## Zn<sub>3</sub>Cu<sub>5</sub>O<sub>8</sub> (P4mm)
r2SCAN+rVV10 results
remark: doubtful: it includes the strain energy of another functional's geometry
formation energy per atom: -0.8 eV per atom

## Au<sub>3</sub>Ag<sub>3</sub>Sn<sub>2</sub> (Pmm2)
LDA results
formation energy per atom: -0.1 eV per atom

## CdHg3S2Se2 (P3m1)
PBEsol results
formation energy per atom: -0.3 eV per atom

## Ge<sub>4</sub>SSe<sub>2</sub>Te (Pmmm)
PET-OMat-S (machine-learned potential) results
formation energy per atom: -0.1 eV per atom

## Na<sub>3</sub>As (P6<sub>3</sub>/mmc)
PET-OMat-S (machine-learned potential) results
formation energy per atom: -0.4 eV per atom
measured: formation enthalpy -205.02 kJ/mol (single crystal, 298.15 K)

## ordered CdSe<sub>0.5</sub>Te<sub>0.5</sub> (R-3m)
r2SCAN results
remark: doubtful: it includes the strain energy of another functional's geometry
formation energy per atom: -0.5 eV per atom

## AsTe (P6<sub>3</sub>/mmc), initially NiAs-type
r2SCAN results
formation energy per atom: 0.3 eV per atom

## Li2VNiS4 (C2/m)
PBEsol results
formation energy per atom: -0.9 eV per atom

## Sn4SiGe3 (Pm)
SCAN results
remark: doubtful: it includes the strain energy of another functional's geometry
formation energy per atom: 0.1 eV per atom

## KBaI<sub>3</sub> (R-3)
r2SCAN results
formation energy per atom: -2.0 eV per atom

## TiWNiCu (P4mm)
LDA results
remark: doubtful: it includes the strain energy of another functional's geometry
formation energy per atom: 0.0 eV per atom

## BiF<sub>3</sub> (Fm-3m), input cell with Fm-3m symmetry
LDA results
formation energy per atom: -2.3 eV per atom
measured: formation enthalpy -2.34 eV/atom (cubic)

## InBP<sub>2</sub> (P-6m2)
LDA results
formation energy per atom: 1.0 eV per atom

## AlB<sub>2</sub>As<sub>3</sub> (Cmcm)
PET-MAD-S 1.6 (machine-learned potential) results
remark: doubtful: it includes the strain energy of another functional's geometry
formation energy per atom: 0.3 eV per atom

## ZrTi<sub>2</sub>SnS<sub>8</sub> (C2/m)
r2SCAN+rVV10 results
remark: doubtful: it includes the strain energy of another functional's geometry
formation energy per atom: -1.3 eV per atom

## NbO<sub>2</sub> (C2/m)
MACE-MPA-0 (machine-learned potential) results
formation energy per atom: -2.6 eV per atom
measured: NbO2 (I41/a): formation enthalpy -796.2 kJ/mol (298 K)